8-formula-unit perovskite CaTiO3 cell containing 1 Zn and 2 Ta in place of Ti atoms, lowest-energy config. found, stress σ = 0, s.g. P1
functional: DD-PBE0 on r2SCAN+rVV10 geometries
remark: not checked against measurements
theoretical band gap: 3.40 eV

rutile GeO2 (space group P42/mnm), vacancy of O, net spin 0 μB at charge +2 and 1 μB at charge +1
functional: HISS
remark: one charge is never the lowest (negative U); such barriers missed their lab check, and real ones can be far lower
ΔE_b for hole capture, q = +1 (classical, from potential energy curves along the configuration coordinate): 0.83 eV

wurtzite GaN (space group P63mc), Mn on Ga's site next to interstitial F, charge +2, spin 1/2, about Cs symmetry, nucleus: Mn with 4 N at 1.56 to 1.90 Å, part of the defect and with the most spin
functional: DD-PBE0 on HSE06 geometries
remark: not checked against measurements; may be spin-contaminated
⁵⁵Mn NQCC (eQV_zz/h): -29.4 MHz

Ge(110), with one H on each top Ge atom, etch step (*Ge)(*GeH)GeCl2 + HCl(g) → (*Ge)GeCl3 + *GeH2 (HCl breaking the Ge-Ge chain bond; once the site has reacted with 1 HCl), 1.36 nm² cell
functional: r2SCAN+rVV10
remark: this method missed its lab check on barriers; a higher saddle may lie on the way; other bonds change too; the saddle covers only a later part of the step; the saddle covers only part of the step
reverse barrier: 1.17 eV

α-cristobalite SiO2(101) with 4.9 NH2 per 100 Å², etch step (*O)3Si(OH) + H2O(g) → (*O)2Si(OH)2 + *OH (H2O breaking the Si-O back bond), in-plane cell area of 1.63 nm²
functional: transition-state theory on rev-vdW-DF2//r2SCAN+rVV10
remark: r2SCAN+rVV10 missed its lab check on barriers; a higher saddle may lie on the way; the surface is metastable, as it has a lower form
log10 of the elementary-step rate per free surface site in s⁻¹ from the gas at p = 1 Torr and T = 25 °C: -16.4
log10 of the elementary-step rate per free surface site in s⁻¹ from the gas at p = 1 Torr and T = 250 °C: -8.6
log10 of the elementary-step rate per free surface site in s⁻¹ from the gas at p = 1 Torr and T = 600 °C: -4.3
common logarithm of the rate coefficient in s⁻¹ for crossing the barrier from the adsorbed state at 25 °C: -12.9
common logarithm of the rate coefficient in s⁻¹ for crossing the barrier from the adsorbed state at 250 °C: -1.9
common logarithm of the rate coefficient in s⁻¹ for crossing the barrier from the adsorbed state at 600 °C: 4.0

ferroelectric Pca2_1 Hf0.5Zr0.5O2(001) film sandwiched between W(110) electrodes under short-circuit conditions, 8 cation planes thick, ordered alloy, bcc W strained to fit the film, abrupt single-domain model, polarization counted from cubic fluorite, with Mo in place of all the outermost cations and 1 O added for each outermost cation at its top interface, polarized toward the top interface
functional: PBEsol on r2SCAN+rVV10 geometries
remark: not checked against measurements
Φ_n(top interface) − Φ_n(stoichiometric top interface): 0.14 eV

0.5 ML O(3-fold hollow)/Mo(110)-(2×1), C atom (in C4H10N; bonded to 3 H and C; C-C 1.51 Å) of reacted Hf(NEt2)4 (split into C12H30HfN3 (on O) and C4H10N (on Mo)), surface coverage 0.55 nm⁻²
functional: RPBE ΔSCF on r2SCAN+rVV10 geometries
remark: its lab check passed, but had no case like this; other products may be lower
C 1s BE (vs. E_F, one-point calibration to experiment): 284.49 eV

β-Si3N4(0001) with surface densities of 6.0 nm⁻² for NH2 and 6.0 nm⁻² for NH, band of the twist of NH2 bonded to Hf and Si (mixed with the rock of NH2 bonded to Hf and Si; Si-N stretch of NH2 bonded to Si; the 2nd highest in wavenumber of 3 such; one mode per cell) at the reacting site after the step N-H* + HfBr4 → N-HfBr3* + HBr, simulation cell of 1.5 nm²
functional: r2SCAN+rVV10
remark: the product may have lower forms
contribution of the assigned motion to the band: 34 %

rhombohedral perovskite LAO, Mn at the Al position, lowest-energy configuration for each charge state
functional: HSE06
remark: rough, as the host's stress is far from linear; the supercell may bias an open shell's anisotropy; not checked against measurements
formation energy change ΔE_form at the VBM for defect charge -1 and a -1.5% hydrostatic change in cell volume: 258 meV
formation energy change ΔE_form at the VBM for defect charge -1 and a +1.5% hydrostatic change in cell volume: -251 meV
strain-induced shift in formation energy under +2% in-plane biaxial strain on (001), q = -1, E_F = E_VBM: -670 meV
change in defect formation energy at -1% strain under uniaxial stress along [100] for charge state -1, most favorable orientation, Fermi level at the VBM: -27 meV
change in defect formation energy at +1% strain under uniaxial stress along [100] for charge state -1, most favorable orientation, Fermi level at the VBM: -105 meV

gaseous Ta(NtBu)(NEtMe)3, name: (tert-butylimido)tris(ethylmethylamido)tantalum (TBTEMT)
functional: G0W0@ωB97X-D3(BJ)//ωB97X-D3(BJ)
remark: not checked against measurements
IE of occupied level 7, numbered from the top with degenerate levels merged: 11.4 eV
IE of occupied level 8, numbered from the top with degenerate levels merged: 11.7 eV
IE of occupied level 9, numbered from the top with degenerate levels merged: 12.0 eV
IE of occupied level 10, numbered from the top with degenerate levels merged: 12.4 eV
IE of occupied level 11, numbered from the top with degenerate levels merged: 12.7 eV
IE of occupied level 12, numbered from the top with degenerate levels merged: 13.1 eV

TiB2 (titanium diboride) (space group P6/mmm), vanadium at the Ti position, Δμ_i ≤ 0 and vacancy E_f ≥ 0 as the only bounds on the rich limits, no limits from other compounds
functional: optB86b-vdW on r2SCAN geometries
remark: not checked against measurements; may not be converged with the cell's size
heat of solution of bulk vanadium at the Ti-rich limit: 1.05 eV
heat of solution of bulk vanadium at the B-rich limit: -2.24 eV

MoP (molybdenum phosphide) (space group P-6m2), F interstitial, in equilibrium with F2 at 1 bar, compound phases excluded
functional: PBEsol on rescaled r2SCAN geometries
remark: not checked against measurements
log10 of the fluorine solubility (atoms per host atom) at 100 °C: -20.6
log10 of the fluorine solubility (atoms per host atom) at 400 °C: -13.6
log10 of the fluorine solubility (atoms per host atom) at 800 °C: -10.3